First-principles data

Cd4ZnTe5 (I-4) / r2SCAN / cell volume per atom: 33.8 Å3/atom
Sr3AlAs3 (Cmce) / r2SCAN+rVV10 / crystal density: 4.29 g/cc / ΔE vs. competing phases: -41 meV/atom / cohesive energy: 3.96 eV/atom; vs experiment: Sr3AlAs3 (orthorhombic): density = 4.29 g/cm³ (200 K, from X-ray cell)
Ba3Te2O9 (P63/mmc) / r2SCAN+rVV10 / formation energy per atom: -2.24 eV/atom
ZnIn2SnN4 (I-42m) / r2SCAN / K$_{0}$: 144 GPa
GaS$_{3}$Sn (P$\bar{3}$1m, No. 162) / ensemble Monte Carlo (on r2SCAN's valleys corrected by HSE06) (remark: with the atoms held under strain) / average electron velocity over the first 50 nm at 100 kV/cm: 2.49 10⁷ cm/s / electron drift velocity under an applied field of 100 kV/cm: 0.86 10⁷ cm/s
PdSrY (P2$_{1}$/c, No. 14) / r2SCAN / cell volume per atom: 30.3 Å3/atom
MgO$_{5}$Zn$_{4}$ (P3m1, No. 156) / Boltzmann equation in the hybrid HSE06 / max/min LTC anisotropy at 300 K (DFT-HSE06 + BTE): 1.87 / κ$_{L}$ along the lowest-κ direction at 300 K (HSE06, BTE): 21.89 W/m-K / mean relative phonon linewidth at 300 K (BTE, HSE06): 0.88 % / HSE06 lattice thermal conductivity κ$_{lat}$ at 300 K, averaged over x, y and z: 34.55 W/m-K
CaGd4O7 (P-1) / r2SCAN (remark: without scattering by spins) / aa component of the lattice thermal conductivity tensor at 300 K (BTE with r2SCAN force constants): 3.23 W/m-K / lattice thermal conductivity along the b axis at 300 K (BTE, r2SCAN): 2.61 W/m-K / c-axis lattice thermal conductivity at 300 K from the Boltzmann transport equation with r2SCAN: 2.29 W/m-K / isotropic average of the lattice thermal conductivity tensor at 300 K without isotopic disorder (phonon Boltzmann equation, r2SCAN meta-GGA): 2.71 W/m-K / phonon thermal conductivity κ$_{ph}$ in the direction where it is highest, from the Boltzmann equation with r2SCAN at 300 K: 3.24 W/m-K
Bi$_{2}$Sc$_{3}$Se (P$\bar{3}$m1, No. 164) / r2SCAN / formation energy per atom: -1.13 eV/atom
zircon-type CrO$_{4}$Tb / r2SCAN+U (remark: 4f levels left out) / theoretical VBM–CBM gap: 0.39 eV
BaGePd$_{3}$ (Imma, No. 74) / r2SCAN / shear modulus: 27 GPa / modulus of elasticity: 73 GPa
Ba2SrY2Cu2PtO10 (C2/m), temperature: 300 / Boltzmann equation in the hybrid HSE06 (remark: without scattering by spins) / mean phonon thermal conductivity at 300 K from Boltzmann transport with the HSE06 hybrid functional: 3.39 W/m-K / κ$_{L}$ along the lowest-κ direction at 300 K (HSE06, BTE): 2.52 W/m-K / max/min LTC anisotropy at 300 K (DFT-HSE06 + BTE): 1.54
Hf2Sn (Pnma) / G0W0@r2SCAN / G0W0 quasiparticle lifetime of electrons 2 eV above the Fermi level: 5.5 fs / mean free path for inelastic scattering of 2 eV electrons at the G0W0 level: 1.8 nm / mean free path for inelastic scattering of 5 eV electrons at the G0W0 level: 0.4 nm / G0W0 hole lifetime at 2 eV: 4.1 fs / G0W0 hole inelastic mean free path at 2 eV: 1.0 nm
BiSc$_{4}$Te$_{3}$ (R$\bar{3}$m, No. 166) / r2SCAN / mean interband contribution to Im ε between 800 and 2500 nm: 7.1 / mean absorption cross section per unit volume of a small sphere in water at wavelengths from 700 to 1350 nm: 15.0 μm² per μm³ / mean absorption cross section per unit volume of a small sphere in water at wavelengths from 400 to 700 nm: 16.1 μm² per μm³
BrO$_{4}$Pr$_{3}$ (Cmcm, No. 63) / r2SCAN / high-frequency dielectric constant ε$_{∞}$: 3.89 / frequency of the lowest Γ-point optical mode: 25 cm-1 / highest Γ-point phonon frequency including LO–TO splitting: 589 cm-1
Li4Ca3P4 (Immm) / phonons at Γ and the response to a field (r2SCAN) / total (electronic + ionic) dielectric constant passed to AMSET: 18.0 / effective polar phonon energy: 35 meV
AlGeTe$_{3}$(0001) surface (P$\bar{3}$1m, No. 162) / r2SCAN+D4 / valence band maximum below the vacuum level: 5.55 eV
Zr7O11N2 (P1) / HSE06 / cell volume per atom: 11.6 Å3/atom
La2ZnSb4 (P-4m2), (112) surface / r2SCAN / E$_{vac}$ − E$_{F}$: 4.08 eV
HfMgO$_{3}$ (R$\bar{3}$, No. 148), temperature: 300 / HSE06 / largest eigenvalue of the HSE06 κ$_{l}$ tensor at 300 K: 8.78 W/m-K / orientation-averaged phonon thermal conductivity at 300 K excluding phonon-isotope scattering (BTE with the HSE06 hybrid functional): 8.83 W/m-K / fraction of the scattering of heat-carrying phonons arising from four-phonon (4ph) processes in an HSE06 Boltzmann transport calculation at 300 K: 5.5 % / Λ$_{50}$ at 300 K (phonon BTE, HSE06): 77.5 nm / BTE-calculated a-axis lattice thermal conductivity κ$_{L}$ at T = 300 K at the HSE06 level: 8.78 W/m-K / lattice thermal conductivity along the b axis at 300 K from the Boltzmann transport equation with HSE06: 8.78 W/m-K
HfNbSn (I4/mmm, No. 139) / r2SCAN+rVV10 / ratio of the second-largest to the largest principal plasma energy: 1 / solar absorptance of a flat surface: 44 % / visible light transmittance of a film 10 nm thick: 21 % / plasmonic figure of merit −ε′/ε″ at 633 nm: 0.00 / reflectance R at λ = 633 nm: 55 % / 633 nm reflectivity contrast between light polarizations: 0 points
CaZn$_{11}$(110) surface (I4$_{1}$/amd, No. 141) / r2SCAN / surface energy per unit area: 1.07 J/m²
Pb2TeBr2 (P-3m1) / HSEsol / low-frequency dielectric constant: 42.2
Bi$_{2}$In$_{5}$Te(114) surface (I4/mcm, No. 140) / r2SCAN+rVV10 / E$_{vac}$ − E$_{F}$: 4.27 eV